Calculated properties

We ran r²SCAN+U on In2AlMoO6 (R3) and found that its average on-site harmonic force constant for indium is 266 N/m, its average on-site harmonic force constant for aluminum is 258 N/m, its average on-site harmonic force constant for molybdenum is 385 N/m and its average on-site harmonic force constant for oxygen is 215 N/m.
We ran r²SCAN+U on AlFeCuO<sub>4</sub> (P4<sub>1</sub>22) and found that its average on-site harmonic force constant for copper is 122 N/m, its average on-site harmonic force constant for iron is 252 N/m, its average on-site harmonic force constant for aluminum is 292 N/m and its average on-site harmonic force constant for oxygen is 215 N/m.
When OsPr<sub>2</sub>LiO<sub>6</sub> (P2<sub>1</sub>/c) is calculated with r2SCAN meta-GGA, the average on-site harmonic force constant for lithium is 48 N/m, the average on-site harmonic force constant for praseodymium is 195 N/m, the average on-site harmonic force constant for osmium is 654 N/m and the average on-site harmonic force constant for oxygen is 187 N/m.
We ran r2SCAN meta-GGA on WTi (Amm2) and found that its average on-site harmonic force constant for titanium is 139 N/m and its average on-site harmonic force constant for tungsten is 208 N/m.
When K3Cu(CN)4 (R3c) is calculated with r2SCAN meta-GGA, the average on-site harmonic force constant for potassium is 32 N/m, the average on-site harmonic force constant for copper is 166 N/m, the average on-site harmonic force constant for carbon is 646 N/m and the average on-site harmonic force constant for nitrogen is 591 N/m.
We ran r²SCAN+rVV10 on AlSe (P6<sub>3</sub>/mmc) and found that its average on-site harmonic force constant for aluminum is 154 N/m and its average on-site harmonic force constant for selenium is 134 N/m.
When Al<sub>2</sub>Se<sub>2</sub>S (C2/m) is calculated with r²SCAN+rVV10, the average on-site harmonic force constant for aluminum is 155 N/m, the average on-site harmonic force constant for selenium is 146 N/m and the average on-site harmonic force constant for sulfur is 124 N/m.
We ran r2SCAN meta-GGA on ZrCuKF<sub>7</sub> (Cmcm) and found that its average on-site harmonic force constant for potassium is 35 N/m, its average on-site harmonic force constant for copper is 236 N/m, its average on-site harmonic force constant for zirconium is 450 N/m and its average on-site harmonic force constant for fluorine is 125 N/m.
We ran r²SCAN+U on CrGaTeO<sub>6</sub> (P4<sub>2</sub>nm) and found that its average on-site harmonic force constant for gallium is 266 N/m, its average on-site harmonic force constant for chromium is 380 N/m, its average on-site harmonic force constant for tellurium is 714 N/m and its average on-site harmonic force constant for oxygen is 265 N/m.
When α-Cu<sub>2</sub>As<sub>2</sub>O<sub>7</sub> is calculated with r2SCAN meta-GGA, the average on-site harmonic force constant for copper is 200 N/m, the average on-site harmonic force constant for arsenic is 743 N/m and the average on-site harmonic force constant for oxygen is 274 N/m.
We ran r2SCAN meta-GGA on TiBiSbO<sub>6</sub> (P312) and found that its average on-site harmonic force constant for bismuth is 128 N/m, its average on-site harmonic force constant for titanium is 321 N/m, its average on-site harmonic force constant for antimony is 577 N/m and its average on-site harmonic force constant for oxygen is 200 N/m.
When NaTmS<sub>2</sub>O<sub>8</sub> (P2<sub>1</sub>/m) is calculated with r2SCAN meta-GGA, the average on-site harmonic force constant for sodium is 46 N/m, the average on-site harmonic force constant for thulium is 240 N/m, the average on-site harmonic force constant for sulfur is 1269 N/m and the average on-site harmonic force constant for oxygen is 375 N/m.